crystal, space group, system, theory, theoretical minimum direct band gap [eV]
NaInHfF₆, P312, (10-10) in-plane biaxial strain of +1%, LC-ωPBE, 10.60
La₂GeCl₂, R-3m, (0001) in-plane biaxial strain of +1.6%, rSCAN, 0.827